Ru(acac)3 adsorbed on bare Cu(111), coverage 0.67 per nm², intact by r2SCAN+rVV10 -> net Bader charge on the adsorbate -0.50 e, work function change on adsorption -1.26 eV, magnitude of the adsorbate's Hirshfeld spin moment 0.00 μB
Cu(acac)2 adsorbed on Al-terminated θ-CuAl2(001) precovered with 1.6 CH3CH(CH2)CH3 per nm², 1.83 nm² cell, acac: acetylacetonate by rev-vdW-DF2 (remark: a bond is so stretched that an adsorbate may be little more than its pieces; the layer rearranges into a lower form than its reference; a pose with a barely broken bond is lower; an adsorbed state may be short-lived; it may split as it lands) -> net Bader charge on the adsorbate -3.21 e, work function change on adsorption -0.51 eV, highest harmonic wavenumber of the adsorbate 3108 cm-1
COH/γ-TiAl(110) (Al-terminated) by rev-vdW-DF2 -> net Bader charge on the adsorbate -1.98 e, work function change on adsorption (one adsorbate per 1.37 nm²) -0.12 eV, highest harmonic wavenumber of the adsorbate 3451 cm-1
SiMe3(NHSiMe3) adsorbed on bare Si(100), with buckled dimers (p(2×2)), coverage 0.85 per nm², intact by r2SCAN+rVV10 (remark: at best metastable, as a reacted form is lower in r2SCAN+rVV10) -> net Bader charge on the adsorbate -0.07 e, vacuum level shift on adsorption -1.43 eV
Ni(PF₃)₄ adsorbed on the (111) face of NiSi terminated by both nickel and silicon and already bearing 13.0 silicon adatoms per square nanometer, 1.54 nm² cell by rev-vdW-DF2 (remark: the search may have missed a lower arrangement of the layer) -> net Bader charge on the adsorbate -0.11 e, work function change on adsorption 0.03 eV, highest harmonic wavenumber of the adsorbate 891 cm-1
CH₃NC(CH₃)NCH adsorbed on the Ru (0001) facet by rev-vdW-DF2 -> net Bader charge on the adsorbate -0.56 e, work function change on adsorption (one adsorbate per 1.02 nm²) -1.45 eV, highest harmonic wavenumber of the adsorbate 3060 cm-1
I* on Si-terminated C54-TiSi₂(111) (Si precoverage 15.4 nm⁻²), 1.36 nm² cell by rev-vdW-DF2 (remark: the surface itself rearranges; the layer rearranges into a lower form than its reference; the layer is metastable) -> net Bader charge on the adsorbate -0.47 e, work function change on adsorption 0.17 eV, highest harmonic wavenumber of the adsorbate 140 cm-1
hexafluorobutadiene adsorbed on fluorinated α-Al2O3(0001), with 15.3 bridging F per nm², coverage 0.73 per nm², intact by r2SCAN+rVV10 -> net Bader charge on the adsorbate 0.00 e, vacuum level shift on adsorption -0.01 eV
O3 adsorbed on bare amorphous InGaZnO4, coverage 0.86 per nm², intact by r2SCAN+rVV10 (remark: the gap nearly closes, so it's sensitive to the cell and method; one small patch, and a learned potential made the glass) -> net Bader charge on the adsorbate -0.49 e, vacuum level shift on adsorption 0.03 eV, magnitude of the adsorbate's Hirshfeld spin moment 0.57 μB
CH₃CH₂CH₂ adsorbed on the Si-terminated Mo₃Si(110) surface by rev-vdW-DF2 -> net Bader charge on the adsorbate -0.59 e, work function change on adsorption (one adsorbate per 1.35 nm²) -0.31 eV, highest harmonic wavenumber of the adsorbate 3016 cm-1
Ru(cyclo[CCHCHCHCH])Cp adsorbed on Al-terminated RuAl(100) by rev-vdW-DF2 -> net Bader charge on the adsorbate -2.31 e, work function change on adsorption (one adsorbate per 1.61 nm²) 0.15 eV, highest harmonic wavenumber of the adsorbate 3155 cm-1
SiCl4 adsorbed on amorphous HfO2 with 6.7 F per nm², coverage 0.84 per nm², intact by r2SCAN+rVV10 (remark: one small patch, and a learned potential made the glass; the surface is metastable, as it has a lower form; at best metastable, as a reacted form is lower in r2SCAN+rVV10) -> net Bader charge on the adsorbate 0.03 e, vacuum level shift on adsorption -0.39 eV
Ni(PF₃)₄-adsorbed α-cristobalite SiO₂ (101) surface, 4.9 single silanol groups/nm², coverage 0.61 per nm², intact by r2SCAN+rVV10 -> net Bader charge on the adsorbate -0.03 e, vacuum level shift on adsorption 0.01 eV
atomic H adsorbed on bare bixbyite In2O3(111), coverage 0.56 per nm² by r2SCAN+rVV10 (remark: a self-trapped state could be lower; the gap nearly closes, so it's sensitive to the cell and method) -> net Bader charge on the adsorbate 0.58 e, vacuum level shift on adsorption -0.54 eV, magnitude of the adsorbate's Hirshfeld spin moment 0.00 μB
RhO(EtCp) adsorbed on Rh(111) by rev-vdW-DF2 -> net Bader charge on the adsorbate -0.27 e, work function change on adsorption (one adsorbate per 1.01 nm²) -1.24 eV, highest harmonic wavenumber of the adsorbate 3154 cm-1
cyclo[C(CHCH3)CHCHCHCH] adsorbed on Ir(111) precovered with 5.8 O per nm², 1.03 nm² cell by rev-vdW-DF2 -> net Bader charge on the adsorbate 0.00 e, work function change on adsorption -1.23 eV, highest harmonic wavenumber of the adsorbate 3107 cm-1
C₂H₂ adsorbed on O-precovered Mo(110) with 10.7 O atoms per nm², 1.12 nm² cell by rev-vdW-DF2 (remark: the layer has a lower arrangement that the search missed) -> net Bader charge on the adsorbate -0.90 e, work function change on adsorption -0.10 eV, highest harmonic wavenumber of the adsorbate 2999 cm-1
hydroxylated wurtzite ZnO(101̄0) with 3.0 terminal OH, 3.0 bridging OH and 3.0 H₂O per nm², with AsH₃ adsorbed, coverage 0.75 per nm², intact by r2SCAN+rVV10 -> net Bader charge on the adsorbate 0.03 e, vacuum level shift on adsorption -0.05 eV
SiH₂OC(CH₃)(CHC(CH₃)(O)) on the Si-termination of NiSi₂(111) by rev-vdW-DF2 -> net Bader charge on the adsorbate -1.14 e, work function change on adsorption (one adsorbate per 1.15 nm²) -0.35 eV, highest harmonic wavenumber of the adsorbate 3060 cm-1
Ir(CH2CHCH2)(CO)2 adsorbed on Si-terminated IrSi(011) (axes b < a < c) by rev-vdW-DF2 -> net Bader charge on the adsorbate -0.89 e, work function change on adsorption (one adsorbate per 1.57 nm²) -0.18 eV, highest harmonic wavenumber of the adsorbate 3106 cm-1
atomic O adsorbed on hydroxylated MgO(111), with 13.1 bridging OH per nm², coverage 1.09 per nm² by r2SCAN+rVV10 (remark: at best metastable, as a reacted form is lower in r2SCAN+rVV10) -> net Bader charge on the adsorbate -0.59 e, vacuum level shift on adsorption 1.47 eV, magnitude of the adsorbate's Hirshfeld spin moment 0.00 μB
HCN adsorbed on the Al(CH₃)-precovered (7.5 nm⁻²), Al/Ni-terminated NiAl(110) surface, 0.94 nm² cell by rev-vdW-DF2 (remark: an adsorbed state may be short-lived) -> net Bader charge on the adsorbate -1.66 e, work function change on adsorption -0.09 eV, highest harmonic wavenumber of the adsorbate 2790 cm-1
TiCl₄ + bare rutile SnO₂(110) system, coverage 0.78 per nm², intact by r2SCAN+rVV10 (remark: partly dissociated, with a bond stretched by over 18%; at best metastable, as a reacted form is lower in r2SCAN+rVV10) -> net Bader charge on the adsorbate 0.02 e, vacuum level shift on adsorption 0.39 eV
CH2CH2I adsorbed on Pt(111) by rev-vdW-DF2 -> net Bader charge on the adsorbate 0.35 e, work function change on adsorption (one adsorbate per 1.29 nm²) -1.01 eV, highest harmonic wavenumber of the adsorbate 3056 cm-1
adsorbed CH₂CCHCCH₂ on Al/Sc-terminated Al₃Sc(111) by rev-vdW-DF2 -> net Bader charge on the adsorbate -2.72 e, work function change on adsorption (one adsorbate per 1.16 nm²) -0.23 eV, highest harmonic wavenumber of the adsorbate 3004 cm-1
WF₆ adsorbate on the clean (111) surface of aluminum, coverage 0.91 per nm², intact by r2SCAN+rVV10 (remark: partly dissociated, with a bond stretched by over 18%; at best metastable, as a reacted form is lower in r2SCAN+rVV10; some Bader basins are ill defined) -> net Bader charge on the adsorbate -2.31 e
Ni(CH2CHCH2) adsorbed on Ni-terminated δ-Ni2Si(100) (axes b < a < c) by rev-vdW-DF2 -> net Bader charge on the adsorbate -0.31 e, work function change on adsorption (one adsorbate per 1.05 nm²) -0.57 eV, highest harmonic wavenumber of the adsorbate 3106 cm-1
SiClF/MoSi₂(101̄1) (hexagonal phase, Si termination) by rev-vdW-DF2 (remark: some starts fell apart, so it may be short-lived) -> net Bader charge on the adsorbate -0.13 e, work function change on adsorption (one adsorbate per 1.07 nm²) 0.26 eV, highest harmonic wavenumber of the adsorbate 815 cm-1
cyclo-CH₂CH₂CHCHCH adsorbed on the Hf/N-terminated HfN(100) surface by rev-vdW-DF2 (remark: the program warned about an electronic state) -> net Bader charge on the adsorbate -0.69 e, work function change on adsorption (one adsorbate per 1.03 nm²) -0.04 eV, highest harmonic wavenumber of the adsorbate 3072 cm-1
MoF₆ on TiN(111) with the next N layer replaced by a full layer of O, coverage 1.08 per nm², intact by r2SCAN+rVV10 (remark: an idealized termination; a bond of the surface opens) -> net Bader charge on the adsorbate -1.03 e, work function change on adsorption 0.38 eV
(2,4-dimethylpentadienyl)(ethylcyclopentadienyl)ruthenium adsorbed on bare monoclinic WO3(001), coverage 0.92 per nm², intact by r2SCAN+rVV10 (remark: the gap nearly closes, so it's sensitive to the cell and method) -> net Bader charge on the adsorbate 0.55 e, vacuum level shift on adsorption -2.02 eV, magnitude of the adsorbate's Hirshfeld spin moment 0.54 μB
SiF₄ adsorbate on the clean (110) surface of tungsten, coverage 0.88 per nm², intact by r2SCAN+rVV10 (remark: partly dissociated, with a bond stretched by over 18%; at best metastable, as a reacted form is lower in r2SCAN+rVV10) -> net Bader charge on the adsorbate -1.16 e, work function change on adsorption 0.42 eV